formula; space group; case; method; remark; result
Co2 Pt1; I4/mmm; neutral interstitial C atom, platinum-rich, 27 atoms/cell; r2SCAN meta-GGA; doubtful: it includes the strain energy of another functional's geometry; defect formation energy 1.63 eV
C1 Mo1 Ti1; I41md; vanadium substitutional on Mo, site fraction 1/10; DFT (PBEsol); -; substitution energy -0.37 eV
Be1 Cd8 S4 Te6 Zn1; Pm; -; DFT (PBEsol); -; average volume per atom 28.4 Å3/atom
Mo2 S5 Te3 W2; Pm; neutral Te vacancy defect (site 2 of 3), pure-element reservoirs, 24-atom supercell; r²SCAN+rVV10; -; defect formation energy 2.65 eV
Ba2CrNbO6; Fm-3m; -; rSCAN; not the ground state; average volume per atom 13.0 Å3/atom
As1 N2 Ni4 Sb3 Sr4; P1; -; r²SCAN+rVV10; -; average DOS within approximately ±0.4 eV of the Fermi level 0.557 states/eV per atom
Bi1 Ga2 Sb1; P-4m2; P substitutional on Bi, site fraction 1/8; HSEsol; -; "calculated maximum bandgap in the neighbourhood of the Fermi energy 0.224 eV; calculated E_LUMO − E_HOMO 0.224 eV"
Co4 Rh1; R-3m; (10-11) facet, 8.8 Å slab; DFT (PBEsol); -; "average DOS within approximately ±0.2 eV of the Fermi level 1.226 states/eV per atom; spin polarization near the Fermi level -49.59 %; maximum local spin moment 1.915 μB"
A15 Nb3Si; Pm-3n; Ta substitutional on Nb, site fraction 1/24; r2SCAN meta-GGA; -; average DOS within approximately ±0.4 eV of the Fermi level 1.017 states/eV per atom
I1 N1 U1; P4/nmm; -; HSE06+D3(BJ); -; maximum local spin moment 1.621 μB
Al1 Pd1; P213; -; DFT-LDA; -; average DOS within approximately ±0.4 eV of the Fermi level 0.284 states/eV per atom
Al7 As3 P3 Sb1; Imm2; neutral Al vacancy defect (site 3 of 7), pure-element reservoirs, 28-atom supercell; PET-OMat-S (machine-learned potential); doubtful: the cell, or its vacuum, may be too small for this result; defect formation energy 3.31 eV
Mo1 Se4 Ta2 Te2; P3m1; -; HSE06 hybrid DFT; -; average DOS within approximately ±0.4 eV of the Fermi level 0.484 states/eV per atom
Al3 In1 P2 Sb2; R3m; (11-20) facet, 6.3 Å slab; DFT (PBEsol); -; surface energy σ 0.67 J/m²
Au1 Br4 I1 K2; C2/m; -; vdW-DF-cx; doubtful; conduction-band effective mass 0.15 m_e
Sc1 Se3 Si1; -; Ge substitutional on Si in a sheet, site fraction 1/8; SevenNet-l3i5+D3(BJ) (machine-learned potential); -; substitution energy 0.52 eV
Ti4Ag3; I4/mmm; (110) surface, 10.2 Å film; r²SCAN+rVV10; -; surface energy σ 2.13 J/m²
N4 Ti2 V1 Zr1; F222; -; mBEEF; -; "average DOS within approximately ±0.4 eV of the Fermi level 0.370 states/eV per atom; maximum local spin moment 2.075 μB"
FeIn2S4; I-42m; -; DFT (PBEsol); -; average volume per atom 23.7 Å3/atom
zirconium diselenide (ZrSe2); Pca21; -; PET-OMat-S (machine-learned potential); -; ΔH_f -1.21 eV/atom
Nb3In; Pm-3n; Re substituting for Nb, 1 in 24; r²SCAN+SOC; doubtful: it includes the strain energy of another functional's geometry; substitution energy 0.19 eV
Br1 Po1 Rh1; -; 2D slab; HISS; -; E_vac − E_CBM 3.73 eV
Hg2 Te7 Zn5; R3m; neutral Te vacancy defect (site 1 of 7), pure-element reservoirs, 42-atom supercell; DFT (PBEsol); -; defect formation energy 1.96 eV
C15 NbCo2; Fd-3m; Pt substitutional on Nb, site fraction 1/8; r2SCAN meta-GGA; -; "cell parameter a 6.769 Å; average of the 16 shortest interatomic distances from the doping site 2.804 Å; volume change per atom 4.299 %"